{"formula": "RaGaAs", "sg": "P3m1", "case": "(11-20) surface, 10.9 Å film", "xc": "r²SCAN", "γ_surf [J m⁻²]": 0.39}